Computed values

crystal, case, method, Zr Bader charge (ground state) [e], "Bader charge on Zr in the core-hole state, including the charge of the hole [e]"
bare monoclinic ZrO2(-111), "surface Zr atom (bonded to 6 O and H; 1.1 Å below the adsorbate-free surface's top heavy atom) beside intact adsorbed SiH2(NEt2)2, coverage 0.75 per nm²", r²SCAN on r²SCAN+rVV10 geometries, 2.62, 2.65